Simulation summary

| Formula | System | Theory | Remark | Result |
|---|---|---|---|---|
| a-Si3N4 slab terminated by NH2 (4.3 nm⁻²) and NH (4.3 nm⁻²) | tetrakis(dimethylamido)hafnium adsorbed on a full inhibitor layer of 1,2-ethanedithiol (bound by ethanedithiol + NH2* → C2H5S2* + NH3; 3.4 per nm²), less one molecule per cell,, 1.16 nm² cell, gas at 10 Pa | transition-state theory on r²SCAN+rVV10 | not checked against measurements; one patch of a glass that a learned potential made; the reference layer relaxed to a lower form; the slab has a lower form; with estimated vibrations | log10 of the equilibrium fractional coverage of the molecular (non-dissociated) precursor state at 250 °C, ignoring its reactions -7.7 |
| native oxide of molybdenum, modeled as amorphous MoO3 with 4.1 OH per nm² | reaction O-H* + MoO2Cl2 → O-MoO2Cl* + HCl at a full inhibitor layer of pyridine (bound by pyridine → C5H4N* + H*; 2.0 per nm²), less one molecule per cell,, 1.46 nm² cell | HSE06-D3(BJ)//r²SCAN+rVV10 | not checked against measurements; one patch of a glass that a learned potential made | reaction energy between isolated reactants and isolated products -0.46 eV |
| amorphous HfO2 with 6.7 OH/nm² | reaction [C3H7O]* + HfCl4 → Cl* + [C3H7O]HfCl3 at a full inhibitor layer of isopropanol (bound by iPrOH + OH* → C3H7O* + H2O; 5.0 per nm²), 1.19 nm² cell | ωB97M-V//r²SCAN+rVV10 | not checked against measurements; one patch of a glass that a learned potential made; other bonds change too | reaction energy from the separated reactants to the adsorbed products -0.68 eV; reaction energy between isolated reactants and isolated products 0.18 eV |
| amorphous Al2O3 with 7.2 OH/nm² | reaction O-H* + MoO2(acac)2 → O-MoO2(acac)* + Hacac (MoO2(acac)2 = bis(acetylacetonato)dioxomolybdenum) at a full inhibitor layer of (dimethylamino)trimethylsilane (bound by SiMe3(NMe2) + H* → SiC3H9* + C2H7N; 2.7 per nm²), 1.11 nm² cell | optB88-vdW//r²SCAN+rVV10 | not checked against measurements; one patch of a glass that a learned potential made; the slab has a lower form | reaction energy from the separated reactants to the adsorbed products -0.88 eV; reaction energy between isolated reactants and isolated products -0.28 eV |
| clean TiN(100) surface | full inhibitor layer of iodoethane (bound by EtI → C2H5* + I*), 1.78 nm² cell, 1.7 molecules per nm² | RPBE//r²SCAN+rVV10 | r2SCAN+rVV10 missed its lab check on layers' densities and losses; its electronic state is in doubt | mean ΔE_r per molecule -0.73 eV |
| model of the native oxide film on cobalt, wurtzite CoO(0001) with bridging OH at a surface density of 5.7 nm⁻² | reaction O-H* + Ru(tmm)(CO)3 → O-Ru(CO)3(tmm·H)* (Ru(tmm)(CO)3 = tricarbonyl(trimethylenemethane)ruthenium) at a full inhibitor layer of 3-hexyne (bound by hexyne + H* → C6H11*; 2.8 per nm²), less one molecule per cell,, 1.40 nm² cell, gas at 10 Pa | transition-state theory on HSE06-D3(BJ)//r²SCAN+rVV10 | not checked against measurements; with estimated vibrations | log10 of the rate constant from the adsorbed state in s⁻¹ at 250 °C -2.2 |
| SiO2 (amorphous, dried, strained exposed Si, 1.4 free OH/nm²) | reaction O-H* + Hf(MeCp)2Me(OMe) → O-Hf(MeCp)2(OMe)* + CH4 (Hf(MeCp)2Me(OMe) = methoxo(methyl)bis(methylcyclopentadienyl)hafnium), 1.45 nm² cell | optB88-vdW//r²SCAN+rVV10 | not checked against measurements; one patch of a glass that a learned potential made; the slab has a lower form | reaction energy from the separated reactants to the adsorbed products -2.94 eV; reaction energy between isolated reactants and isolated products -2.75 eV; ΔE, separated reactants → separated products, annealed surface -2.94 eV; byproduct desorption energy, E_des 0.19 eV |
| pristine Cu(111) | bis(hexafluoroacetylacetonato)copper adsorbed on a full inhibitor layer of butanethiol (bound by BuSH → C4H9S* + ½ H2; 6.1 per nm²), 1.48 nm² cell | optB88-vdW//r²SCAN+rVV10 | not checked against measurements | energy change on adsorption of the intact molecule (negative if bound) -1.50 eV |
| bare Ru(0001) | reaction Al(iBu)3 → Al(iBu)2* + iBu* (Al(iBu)3 = triisobutylaluminium) at a full inhibitor layer of aniline (bound by aniline → C6H6N* + ½ H2; 1.9 per nm²), 1.57 nm² cell | r²SCAN+rVV10 | not checked against measurements | reaction energy from the separated reactants to the adsorbed products -1.18 eV |
| pristine W(110) | reaction [C5H8N]* + Hf(NMe2)4 → NMe2* + [C5H8N]Hf(NMe2)3* (Hf(NMe2)4 = tetrakis(dimethylamido)hafnium) at a full inhibitor layer of pentanenitrile (bound by BuCN → C5H8N* + ½ H2; 2.7 per nm²), 1.48 nm² cell | rev-vdW-DF2//r²SCAN+rVV10 | not checked against measurements; the top may be a constrained point on the way into the layer | ΔE_TS (vs. separated reactants) 0.87 eV; barrier height measured from the adsorbed state 1.64 eV |